Simulation summary

Formula	Space group	Method	Product of resistivity and electron mean free path along the least favourable axis [×10⁻¹⁶ Ω m²]
Sr5MgZn4	P4/mmm	r2SCAN	19.9
Ti₂Zn₃Ga	Pmm2, #25	r2SCAN	27.7
ordered SnAs₀.₅P₀.₅	R3̄m, #166	r2SCAN	9.94
La₂Rh₂Ir₃B₄	Fmmm, #69	r2SCAN	46.4
Y₄Ni₄In	C2/m, #12	r2SCAN	29.5
ZrCo₂Ga₃	Cmcm, #63	r2SCAN	27.2
Y₂Pd₃	Immm, #71	r2SCAN	17.1
CaNi4Sn2	I4/mcm	r2SCAN	21.1